First-principles data

With rev-vdW-DF2, we obtain for 3R-WS2 (space group R3m) (at 2 GPa) a calculated minimum direct band gap of 1.926 eV. Experiment gives WS2 (3R, R3m) at ambient pressure a smallest direct gap of 2.06 eV (77 K, A exciton transition energy, exciton binding not added).